Computed values

When a surface N atom (bonded to H and Si, and to Al of the adsorbate; level with the adsorbate-free surface's top heavy atom) beside the adsorbed product of the step N-H* + AlCl3 → N-AlCl2* + HCl on α-cristobalite SiO2(101) with 4.9 NH2 per nm² (coverage 0.61 per nm²) is calculated with r²SCAN ΔSCF on r²SCAN+rVV10 geometries (remark: its lab check passed, but had no case like this; one of several forms of this termination; the surface is metastable, as it has a lower form; the product may have lower forms), the N 1s BE (vs. E_vac of the adsorbate-free surface, one-point calibration to experiment) is 401.89 eV.
When an N atom (in C6H18N3Ti; bonded to 2 C and Ti, and to Zr of the surface; one of 2 alike) of the adsorbed product of the step O-H* + Ti(NMe2)4 → O-Ti(NMe2)3* + HNMe2 on hydroxylated (-111) face of monoclinic-phase ZrO2 bearing 4.5 bridging OH groups per square nanometer (coverage 0.75 per nm²) is calculated with PBEsol ΔSCF on r²SCAN+rVV10 geometries (remark: its lab check passed, but had no case like this; the product may have lower forms), the N 1s BE (vs. E_vac of the adsorbate-free surface, one-point calibration to experiment) is 402.73 eV.
We ran HSE06 ΔSCF on r²SCAN+rVV10 geometries on an N atom (in C6H18N3Ta; bonded to 2 C and Ta; one of 3 alike) of the adsorbed product of the step O-H* + O-Ta(NMe2)4* → (O)2Ta(NMe2)3* + HNMe2 (earlier: Ta(NMe2)5 binds at O-H and loses NMe2 as HNMe2) on Ta2O5 (amorphous, 4.7 surface OH per nm²) (coverage 0.79 per nm²) (remark: its lab check passed, but had no case like this; one small patch, and a learned potential made the glass; the surface is metastable, as it has a lower form; the product may have lower forms) and found that its N 1s BE (vs. E_vac of the adsorbate-free surface, one-point calibration to experiment) is 403.74 eV.
We ran PBEsol ΔSCF on r²SCAN+rVV10 geometries on an N atom (in C8H24N4Ta; bonded to 2 C and Ta) of the adsorbed product of the step Ta(NMe2)5 → Ta(NMe2)4* + NMe2* on clean (101)-oriented anatase-type TiO2 surface (coverage 0.86 per nm²) (remark: its lab check passed, but had no case like this; the product may have lower forms) and found that its N 1s BE (vs. E_vac of the adsorbate-free surface, one-point calibration to experiment) is 404.09 eV.
We ran r²SCAN ΔSCF on r²SCAN+rVV10 geometries on an N atom (bonded to 2 C and Hf; N-C 1.45 Å, N-Hf 2.04 Å) of intact adsorbed Hf(NEtMe)4 on pristine Cu(111) (coverage 0.67 per nm²) (remark: its lab check passed, but had no case like this) and found that its E_B(N 1s) (E_F = 0, calibrated to one experimental line) is 397.85 eV.
When an N atom (bonded to 1 Al at 1.93 Å and 4 Ta at 2.16 to 2.37 Å; bonded to the added Al; 0.3 Å into the electrode from the electrode's outer plane) at Al on Ta's site (in the electrode's outer plane) in a stack of sandwich of non-crystalline HfO2 between TaN(001) slabs (oxygen content raised by 4.8 atoms per nm²) is calculated with PBEsol ΔSCF on r²SCAN geometries (remark: atoms' shifts narrowly missed their lab check; one small model of the interface; the stack has a lower, rebuilt form), the N 1s core-electron binding energy (CEBE) from the Fermi level, with one-line calibration to experiment is 397.32 eV, the N 1s binding energy shift with respect to the average peak position within the electrode without the defect is -0.98 eV, the ΔE_init(N 1s) relative to the mean binding energy inside the electrode of the defect-free cell is -1.13 eV and the final-state contribution to the N 1s core-level shift relative to the mean line inside the electrode without the defect is 0.15 eV.
When a surface N atom (bonded to 4 Ta, and to Si of the adsorbate; 0.2 Å above the adsorbate-free surface's top heavy atom) beside intact adsorbed trisilylamine on bare cubic TaN(100), distorted (coverage 0.65 per nm²) is calculated with PBEsol ΔSCF on r²SCAN+rVV10 geometries (remark: its lab check passed, but had no case like this; the thin slab distorts; the surface is metastable, as it has a lower form; the slab is probably too thin, so it may be 0.4 eV off; at best metastable, as a reacted form is lower; a bond of the surface opens), the E_B(N 1s) (E_F = 0, calibrated to one experimental line) is 398.12 eV and the E_B(N 1s) − E_B(substrate N 1s) is -0.51 eV.
When an N atom (in C4H13HfN2O; bonded to 2 C and Hf) of the adsorbed product of the step O-Hf(NMe2)3* + H2O → O-Hf(NMe2)2(OH)* + HNMe2 (earlier: Hf(NMe2)4 binds at O-H and loses NMe2 as HNMe2) on amorphous HfO2 with 6.7 OH per nm² (coverage 0.84 per nm²) is calculated with r²SCAN ΔSCF on r²SCAN+rVV10 geometries (remark: its lab check passed, but had no case like this; one small patch, and a learned potential made the glass; the product may have lower forms), the N 1s BE (vs. E_vac of the adsorbate-free surface, one-point calibration to experiment) is 402.38 eV.